Mg4SnTe2Se3 (space group Cm)
functional: PET-OMat-S (machine-learned potential)
remark: doubtful: the cell and its end members may not have kept one structure
energy of mixing from Mg4SnTe5 and Mg4SnSe5 in the Imm2 structure: 2.542 meV/atom